First-principles data

Crystal & Theory & Remark & Result \\
\hline
V_O–H complex with a single H in a-InGaZnO4 (quenched at 270 K/ps) & r2SCAN & a learned potential made the glass; not checked against measurements; leaves out levels buried in the valence band; some of its traps are shallow in r2SCAN, and may ionise in a larger cell & standard deviation among sites of the filled Kohn-Sham defect level, charge state -1 0.36 eV \\
hydrogen interstitial defect in a-In-Ga-O, In/Ga = 3/1 & HISS & a learned potential made the glass; not checked against measurements; leaves out levels buried in the valence band; some of its traps are shallow in r2SCAN, and may ionise in a larger cell & standard deviation over sites of the filled Kohn-Sham defect level (charge -1, as a hydroxyl beside two trapped electrons) 0.46 eV \\
hydrogen interstitial defect in a-In-Zn-O, In/Zn = 1/3 & HISS & a learned potential made the glass; not checked against measurements; leaves out levels buried in the valence band; some of its traps are shallow in r2SCAN, and may ionise in a larger cell & standard deviation over sites of the filled Kohn-Sham defect level (charge -1, as a hydroxyl beside two trapped electrons) 0.50 eV \\
oxygen vacancy in 10:1:1 amorphous In-Ga-Zn oxide (In:Ga:Zn cation ratio) & HSE06 & a learned potential made the glass; probably too shallow; leaves out levels buried in the valence band; some of its traps are shallow in r2SCAN, and may ionise in a larger cell & standard deviation among sites of the filled Kohn-Sham defect level, charge state 0 0.44 eV \\